Computed values

GeP2 in Pa-3, No. 205 | PBEsol (remark: without LO-TO splitting) | highest phonon wavenumber at q = 0 (without LO–TO splitting) 471 cm-1
LaInO3 in P6_3/mmc, No. 194, -2.4% biaxial strain in the (0001) plane | r²SCAN | theoretical VBM–CBM gap 2.70 eV
Zn2PtAg in P4/mmm, No. 123 | PET-MAD-S 1.6 (machine-learned potential) | heat of formation -0.35 eV/atom
Sc4Ir3 in R-3m, No. 166 | BEEF-vdW (remark: doubtful: it includes the strain energy of another functional's geometry) | heat of formation -0.91 eV/atom
In2AlN3 in P-3m1, No. 164, -1.6% biaxial strain in the (0001) plane | r²SCAN | strain energy 9.371 meV atom⁻¹ | mean in-plane normal stress in the tension-positive convention -8.288 GPa
CaLaAsTe in R3m, No. 160 | PBEsol | m_e* 0.33 mₑ
CrHfAs2 in P-3m1, No. 164, +1% biaxial strain in the (0001) plane | PET-OMat-S (machine-learned potential) | highest Γ-point phonon frequency of the simulation cell 232.2 cm-1 | strain energy 1.852 meV atom⁻¹ | mean in-plane normal stress in the tension-positive convention 1.321 GPa
VPt in P4/mmm, No. 123, -2% uniaxial strain along [001] | PET-OMat-S (machine-learned potential) | lowest zone-centre optic mode frequency (negative when imaginary) 171.2 cm-1
CoPd2Ni in P4/mmm, No. 123 | r²SCAN (remark: doubtful: it relaxed to a cell whose proportions differ from the given one's by over 8%) | lowest zone-centre optic mode frequency (negative when imaginary) 113.0 cm-1
rhombohedral LaGaO3 in R-3c, No. 167, +3.6% biaxial strain in the (0001) plane | r²SCAN | theoretical VBM–CBM gap 3.69 eV [experiment: unstrained LaGaO3 (orthorhombic perovskite, Pnma): band gap 4.4 eV]
LaPdZn2Si in I4mm, No. 107 | PBEsol | average volume per atom 18.5 Å³/atom
CaGeF6 in R-3, No. 148 | r²SCAN (remark: without LO-TO splitting) | highest phonon wavenumber at q = 0 (without LO–TO splitting) 649 cm-1
Y2HfInN in P4/mmm, No. 123 | SevenNet-0 (machine-learned potential) | arithmetic mean of the Voigt and Reuss shear moduli 39.02 GPa | VRH Young's modulus 102.3 GPa | single-crystal elastic constant C11 149.3 GPa | single-crystal elastic constant C12 30.44 GPa | single-crystal elastic constant C13 63.85 GPa | single-crystal elastic constant C33 234.2 GPa
TiIrAgAl6 in P4mm, No. 99, on the lattice of TiIrCuAl6 | PBEsol | D(E) averaged from about 0.2 eV below to about 0.2 eV above E_F 0.393 states/eV per atom
RuNiAl2 in Fm-3m, No. 225 | r²SCAN | D(E) averaged from about 0.2 eV below to about 0.2 eV above E_F 0.378 states/eV per atom | average Fermi velocity 4.478 10⁵ m/s | polarization-averaged intraband plasma energy 4.860 eV | directionally averaged resistivity–mean free path product 13.30 10⁻¹⁶ Ω m²
Hf4Pd in I4/mmm, on the lattice of Ti4Pd | optB86b-vdW | D(E) averaged from about 0.2 eV below to about 0.2 eV above E_F 0.781 states/eV per atom
D019 Mn3Ge, +1.6% biaxial strain in the (0001) plane | r²SCAN (remark: without LO-TO splitting) | highest phonon wavenumber at q = 0 (without LO–TO splitting) 258 cm-1
Zr2Ni2Sn in Cmmm, No. 65, +1.5% biaxial strain in the (010) plane | SevenNet-l3i5 (machine-learned potential) | lowest zone-centre optic mode frequency (negative when imaginary) 57.41 cm-1
LaSc2Ga2N5 in R-3m | GW (G0W0 from r2SCAN) | theoretical smallest direct gap 1.085 eV
Hf2ZrN in Cmmm | LDA (VWN) | D(E) averaged from about 0.2 eV below to about 0.2 eV above E_F 0.458 states/eV per atom | average Fermi velocity 3.820 10⁵ m/s
GeSn10C in P3m1 | PET-OMat-S (machine-learned potential) (remark: without LO-TO splitting) | highest phonon wavenumber at q = 0 (without LO–TO splitting) 496 cm-1
Al7P5Sb2 in R3m, No. 160 | r²SCAN | orientationally averaged effective hole mass (harmonic average) 0.285 mₑ
Rh10NiPt in I4/mmm, No. 139 | WC | D(E) averaged from about 0.4 eV below to about 0.4 eV above E_F 1.494 states/eV per atom | maximum local spin moment 0.000 Bohr magnetons
BaAgS2 in P4/mmm | HSEsol | average volume per atom 25.1 Å³/atom